Computed values

When the thermal CpCo(CO)2 + CH3OH ALD process for Co on the Co(0001) surface (doses: 10 Pa for 2 s then 100 Pa for 10 s, with 5 s purges) is calculated with a mean-field microkinetic model on rev-vdW-DF2 (worse than guessing on published processes) (remark: this model missed its lab check; may miss an oxide, with no Hubbard U; the model has no sink for the precursor's carbon, so any that stays limits growth; saturation is unsure, as dense layers rebuild the surface; no growth of Co, with solid C favoured; that may be false, as this functional puts deposition too far uphill), the net Co growth per cycle (100 °C) is 0.00 atoms/nm², the net Co growth per cycle (200 °C) is 0.00 atoms/nm², the net Co growth per cycle (300 °C) is 0.00 atoms/nm² and the net Co growth per cycle (400 °C) is 0.00 atoms/nm².